CHC(O)CCO(ads) → CHC(C)O(ads) + CO(ads) on Ir(100) by r²SCAN+rVV10//rev-vdW-DF2 (remark: the same calculation in rev-vdW-DF2 missed its lab check) => barrier height from the adsorbed reactant to the transition state 0.37 eV